First-principles data

formula, symmetry, system, method, remark, result
InPO₄, I4̄, -, WC, -, lowest optical phonon at the zone centre (negative if imaginary) 99.56 cm⁻¹
CuCd₂GaTe₄, I4̄, -, DFT-PBEsol, -, bulk modulus 48 GPa
Cu2ZnSiSe2Te2, Fmm2, -1% uniaxial strain along [001], HISS, -, "calculated smallest direct gap 1.439 eV; energy relative to the unstrained cell 0.391 meV/atom; uniaxial stress, positive in tension -0.520 GPa"
Li₆S₂Se, I4/mmm, -, DFT-PBEsol, without LO-TO splitting, highest zone-center phonon 477 cm⁻¹
CaY₃Pt₄Zn₂, C2, -, DFT-HSE06, -, calculated band gap 0.00 eV
K₃Na₃Sb₂AsH₃, R3, -, DFT-PBEsol, -, volume 26.7 Å³ per atom
Au₂Cu₃AgIn₂, C222, -, SevenNet-l3i5 (machine-learned potential), -, bulk modulus 107 GPa
Nb₂Ni₃Co, R3̄m, at 2.5 GPa, DFT-PBEsol, -, volume 12.3 Å³ per atom